Calculated properties

| crystal | space group | functional | r2SCAN+SOC band gap [eV] |
|---|---|---|---|
| Cs2MgBr4 | I4/mmm | r2SCAN+SOC | 4.51 |